First-principles data

| compound | space group | system | functional | remark | E_vac − E_F [eV] | experimental value |
|---|---|---|---|---|---|---|
| ordered Hf0.5Ti0.5N (110) | P4/mmm | 6.5 Å film | r2SCAN | - | 2.21 | - |
| RuRh | C2/m | (001) surface, 16.5 Å film | r²SCAN+rVV10 | - | 5.09 | - |
| Ru2GeSi | P21 | (001) surface, 14.5 Å film | PBE | - | 4.53 | - |
| InScSe3 | P3m1 | two-dimensional crystal, 3 layers | LDA | doubtful | 3.93 | - |
| PbS (lead sulfide) | - | neutral lead vacancy in a sheet, 36-atom cell | LDA | - | 4.92 | - |
| Cr (chromium) | - | film, in (111) orientation,, about 11 Å thick | PBEsol | - | 4.21 | - |
| Co | - | (0001) film, about 14 Å thick, with Ag for the outermost Co | r2SCAN | - | 4.82 | - |
| Ti2Hf (11-20) | P-6m2 | 4.7 Å film | PBEsol | - | 3.77 | - |
| Al2NiRu (110) | P4/mmm | 4.2 Å film | vdW-DF-cx | - | 4.69 | - |
| Co2Fe3 | - | film, in (0001) orientation,, about 8 Å thick ({111} on the underlying cubic axes) | LDA | - | 4.64 | - |
| Ru2ThB2 (001) | Fddd | 7.5 Å film | r2SCAN | - | 3.10 | - |
| WTi (010) | Cmmm | 6.8 Å film | PBE+rVV10L | - | 4.78 | - |
| FeMn3Te4 (10-10) | P-3m1 | 10.6 Å film | PBEsol | - | 4.60 | - |
| CoPtO2 (11-20) | R-3m | 4.2 Å film | PBE | - | 4.63 | - |
| RuGe (110) | Pm-3m | 6.4 Å film | PBEsol | - | 4.87 | - |
| NbTaHf2C4 (110) | P4/mmm | 9.1 Å film | PBE | - | 3.47 | - |
| Pt4Ru (110) | I4/mmm | 5.9 Å film | PBEsol | - | 5.60 | - |
| NbZrCN (11-20) | R3m | 8.0 Å film | r2SCAN | - | 3.08 | - |
| FeYAsS | P4/nmm | (100) surface, 8.9 Å film | PBE | - | 4.50 | - |
| PbInTe2 (110) | P4/mmm | 6.3 Å film | PBEsol | - | 4.23 | - |
| α-titanium (0001) | - | 18.6 Å film | PBEsol | - | 4.46 | work function = 4.45 eV (hcp, (0001) face) |
| hcp Fe | P63/mmc | (0001) surface, 15.4 Å film | LDA | doubtful | 5.24 | Fe (Im-3m): work function = 4.67 eV |
| ZrHf2CN2 (010) | Imm2 | 6.9 Å film | WC | - | 2.50 | - |
| PbCoNb (110) | F-43m | 6.3 Å film | PBEsol | - | 4.33 | - |